First-principles data

* ordered Sn0.375Ge0.625 (space group I-42m): LDA (remark: doubtful: it includes the strain energy of another functional's geometry) mixing energy relative to Sn and Ge in the I41/amd structure 34.28 meV per atom